Simulation summary

Task: estimate the PBEsol result for MgCd2O3 (P3m1).
Answer: modulus of rigidity (Hill average) 20.76 GPa, E_VRH 58.47 GPa, c11 131.2 GPa, c12 87.45 GPa, c13 94.77 GPa and c33 146.8 GPa

Q: What does SevenNet-0 (machine-learned potential) give for ZnAlMn2 (P4/mmm)?
A: The modulus of rigidity (Hill average) is 27.15 GPa, the E_VRH is 74.45 GPa, the c11 is 127.5 GPa, the c12 is 72.64 GPa, the c13 is 94.37 GPa and the c33 is 95.48 GPa.

Q: What does PET-MAD-S 1.6 (machine-learned potential) give for V4Pt5Pd (P4/mmm)?
A: The modulus of rigidity (Hill average) is 105.7 GPa, the E_VRH is 274.1 GPa, the c11 is 410.9 GPa, the c12 is 89.43 GPa, the c13 is 169.4 GPa and the c33 is 338.4 GPa.

Q: What does PET-MAD-S 1.6+D3(BJ) (machine-learned potential) give for ZnN6 (C2)?
A: The modulus of rigidity (Hill average) is 8.16 GPa, the E_VRH is 21.68 GPa, the polycrystalline Poisson's ratio ν (Hill average) is 0.328, the speed of sound (longitudinal, polycrystalline) is 3.538 km s⁻¹, the vt (polycrystal) is 1.790 km s⁻¹ and the elastic Debye temperature θD is 248.4 K.

Q: What does rev-vdW-DF2 give for AlTe2 (P-1)?
A: The modulus of rigidity (Hill average) is 11.40 GPa, the E_VRH is 28.47 GPa and the polycrystalline Poisson's ratio ν (Hill average) is 0.249.

Q: What does Stillinger-Weber (force field) give for HgZn6Te7 (R3m)?
A: The modulus of rigidity (Hill average) is 18.98 GPa, the E_VRH is 50.54 GPa, the c11 is 78.46 GPa, the c12 is 37.70 GPa, the c13 is 34.82 GPa and the c33 is 77.62 GPa.

Q: What does PET-OMAD-S (machine-learned potential) give for PtTa5 (C2/m)?
A: The modulus of rigidity (Hill average) is 65.96 GPa, the E_VRH is 178.8 GPa, the polycrystalline Poisson's ratio ν (Hill average) is 0.355, the speed of sound (longitudinal, polycrystalline) is 4.072 km s⁻¹, the vt (polycrystal) is 1.929 km s⁻¹ and the elastic Debye temperature θD is 250.4 K.

Q: What does PBEsol give for YSb2O4Cl (P4/mmm)?
A: The modulus of rigidity (Hill average) is 47.04 GPa, the E_VRH is 119.5 GPa, the c11 is 196.3 GPa, the c12 is 107.1 GPa and the c13 is 35.60 GPa.

Q: What does PBEsol give for CoRbS2 (R-3m)?
A: The modulus of rigidity (Hill average) is 42.75 GPa, the E_VRH is 107.5 GPa, the c11 is 154.0 GPa, the c12 is 46.20 GPa and the c13 is 39.16 GPa.

Q: What does MACE-MPA-0 (machine-learned potential) give for CdZn3S2Se2 (R-3m)?
A: The modulus of rigidity (Hill average) is 21.84 GPa, the E_VRH is 59.47 GPa, the c11 is 97.03 GPa, the c12 is 68.58 GPa, the c13 is 47.96 GPa and the c33 is 122.2 GPa.

Q: What does PET-OMat-S (machine-learned potential) give for GaCo4U (F-43m)?
A: The modulus of rigidity (Hill average) is 48.61 GPa, the E_VRH is 133.6 GPa, the c11 is 221.3 GPa, the c12 is 155.7 GPa, the c44 is 63.31 GPa and the polycrystalline Poisson's ratio ν (Hill average) is 0.375.

Q: What does MACE-MPA-0 (machine-learned potential) give for In2AgNi2 (P3m1)?
A: The modulus of rigidity (Hill average) is 34.50 GPa, the E_VRH is 91.45 GPa, the c11 is 131.8 GPa, the c12 is 78.93 GPa, the c13 is 48.85 GPa and the c33 is 168.0 GPa.

Task: estimate the r2SCAN result for BaSrSn2Se4 (P2/m).
Answer: modulus of rigidity (Hill average) 25.40 GPa, E_VRH 64.46 GPa, polycrystalline Poisson's ratio ν (Hill average) 0.269, speed of sound (longitudinal, polycrystalline) 3.920 km s⁻¹ and vt (polycrystal) 2.204 km s⁻¹

Task: estimate the PET-MAD-S 1.6 (machine-learned potential) result for Sc2RuPd (Fm-3m).
Answer: modulus of rigidity (Hill average) 50.68 GPa, E_VRH 133.3 GPa, c11 178.6 GPa, c12 91.11 GPa, c44 55.92 GPa and polycrystalline Poisson's ratio ν (Hill average) 0.315

Q: What does PET-OMat-S (machine-learned potential) give for Ga2HgPtBa (I-4m2)?
A: The modulus of rigidity (Hill average) is 7.45 GPa, the E_VRH is 21.27 GPa, the c11 is 78.79 GPa, the c12 is 18.78 GPa, the c13 is 47.05 GPa and the c33 is 59.83 GPa.

Task: estimate the PBEsol result for chalcopyrite cadmium germanium arsenide.
Answer: modulus of rigidity (Hill average) 28.71 GPa, E_VRH 74.41 GPa, c11 89.05 GPa, c12 47.60 GPa, c13 48.52 GPa and c33 80.13 GPa
Experiment gives it a shear modulus of 28 GPa, a Young's modulus of 74 GPa, a C11 of 98 GPa (single crystal), a C12 of 59.6 GPa (chalcopyrite, single crystal, 290 K, ultrasonic wave velocity), a C13 of 59.7 GPa (tetragonal, single crystal, 298 K) and a C33 of 83.4 GPa (tetragonal, single crystal, 298 K).

Q: What does PBEsol give for Sn2Pb2SSe3 (P4mm)?
A: The modulus of rigidity (Hill average) is 30.10 GPa, the E_VRH is 76.19 GPa, the c11 is 94.98 GPa, the c12 is 59.89 GPa, the c13 is 10.44 GPa and the c33 is 135.9 GPa.

Task: estimate the MACE-MPA-0 (machine-learned potential) result for Ni6PdCo2 (C2/m).
Answer: modulus of rigidity (Hill average) 96.75 GPa, E_VRH 251.2 GPa, polycrystalline Poisson's ratio ν (Hill average) 0.298, speed of sound (longitudinal, polycrystalline) 6.037 km s⁻¹, vt (polycrystal) 3.237 km s⁻¹ and elastic Debye temperature θD 476.6 K

Q: What does PBEsol give for Ti2MgHfSb2 (I4mm)?
A: The modulus of rigidity (Hill average) is 28.63 GPa, the E_VRH is 77.85 GPa, the c11 is 121.5 GPa, the c12 is 71.84 GPa, the c13 is 68.93 GPa and the c33 is 182.6 GPa.

Task: estimate the MACE-MPA-0 (machine-learned potential) result for PbBa3O4 (Cmmm).
Answer: modulus of rigidity (Hill average) 34.72 GPa, E_VRH 89.60 GPa, polycrystalline Poisson's ratio ν (Hill average) 0.290, speed of sound (longitudinal, polycrystalline) 4.170 km s⁻¹, vt (polycrystal) 2.267 km s⁻¹ and elastic Debye temperature θD 273.0 K

Task: estimate the PET-MAD-S 1.6 (machine-learned potential) result for GaZn4Pt2Si (P-6).
Answer: modulus of rigidity (Hill average) 47.72 GPa, E_VRH 127.0 GPa, maximum zone-centre vibrational frequency of the computational cell 379.3 cm-1, total energy with respect to the P-6m2-ordered phase -13.80 meV atom⁻¹, polycrystalline Poisson's ratio ν (Hill average) 0.331 and speed of sound (longitudinal, polycrystalline) 4.310 km s⁻¹

Q: What does MACE-MPA-0 (machine-learned potential) give for Pb2Hg2STe3 (C2/m)?
A: The modulus of rigidity (Hill average) is 11.56 GPa, the E_VRH is 28.41 GPa, the polycrystalline Poisson's ratio ν (Hill average) is 0.229, the speed of sound (longitudinal, polycrystalline) is 2.042 km s⁻¹, the vt (polycrystal) is 1.211 km s⁻¹ and the elastic Debye temperature θD is 125.2 K.

Task: estimate the MACE-MPA-0 (machine-learned potential) result for PuO (R-3m) (remark: doubtful).
Answer: modulus of rigidity (Hill average) 66.68 GPa, E_VRH 174.0 GPa, polycrystalline Poisson's ratio ν (Hill average) 0.305, speed of sound (longitudinal, polycrystalline) 4.100 km s⁻¹, vt (polycrystal) 2.172 km s⁻¹ and elastic Debye temperature θD 291.3 K

Task: estimate the PET-OMat-S (machine-learned potential) result for Zr2CrTi2Mn (Cmcm).
Answer: modulus of rigidity (Hill average) 16.71 GPa, E_VRH 47.86 GPa, polycrystalline Poisson's ratio ν (Hill average) 0.432, speed of sound (longitudinal, polycrystalline) 4.678 km s⁻¹, vt (polycrystal) 1.618 km s⁻¹ and elastic Debye temperature θD 214.3 K